UPt$_{3}$Rb$_{2}$S$_{6}$ (Fmmm, orthorhombic) by r²SCAN -> local magnetic moment on U 1.84 μ_B
Na$_{3}$Sc$_{2}$B$_{3}$O$_{9}$ (R$\bar{3}$c, rhombohedral) by r²SCAN -> electric field gradient V$_{zz}$ at Na -1.50 ×10²¹ V/m², asymmetry parameter of the electric field gradient at Na 0.83, Na NQCC (absolute value) 3.78 MHz, highest nuclear quadrupole resonance frequency of sodium 2.10 MHz, electric field gradient V$_{zz}$ at Sc 1.23 ×10²¹ V/m², asymmetry parameter of the electric field gradient at Sc 0.00
CuBaS$_{3}$ (P2$_{1}$, monoclinic) by r²SCAN+rVV10 -> ⟨q$_{Bader}$⟩(Ba) 1.50 e, ⟨q$_{Bader}$⟩(Cu) 0.56 e, ⟨q$_{Bader}$⟩(S) -0.69 e
Ru$_{2}$AgCsO$_{8}$ (R$\bar{3}$, rhombohedral) by r²SCAN -> cell volume per atom 18 Å^3/atom